[HSE06] HfB2O5 (No. 31): calculated band gap = 5.92 eV